DFT results

We ran HSE06 on K2Au3 (Immm) (relaxed using the r2SCAN functional, a the shortest axis and c the longest) and found that its vF (Fermi-surface average) is 11.2 ×10⁵ m/s.